{"formula": "a 5-atom Ag cluster on hydroxylated monoclinic HfO2(-111), with 2.3 terminal OH and 2.3 bridging OH per nm²", "case": "lowest form found, unreacted with the surface", "xc": "r²SCAN+rVV10", "remark": "this method missed its lab check", "Eb = [n E_adatom/slab − E_cluster/slab − (n − 1) E_slab]/n [eV]": 1.08, "detachment energy of one atom to an isolated adatom [eV]": 1.11, "ΔE per atom relative to bulk metal [eV]": 1.22, "per-atom atomisation energy of the adsorbed cluster into gas-phase atoms, leaving the clean slab [eV]": 1.95, "energy cost of dividing into two surface-bound clusters with 3 and 2 atoms [eV]": 0.91}
{"formula": "dissociation of adsorbed SiCl4 into adsorbed SiCl3 and Cl on I-covered, Si-terminated tetragonal MoSi2(112) (5.6 I nm⁻²)", "case": "cell cross-section 1.24 nm^2", "xc": "optB88-vdW//rev-vdW-DF2", "remark": "the same calculation in rev-vdW-DF2 missed its lab check on clean surfaces' barriers; the barrier may be too high, as the path starts above the reactants' lowest state; the surface itself rearranges; the layer rearranges into a higher form than its reference, and a lower one may exist; the search may have missed a lower arrangement of the layer; it binds differently on the clean surface", "ETS(covered) − ETS(clean), both relative to the gas phase [eV]": 1.37}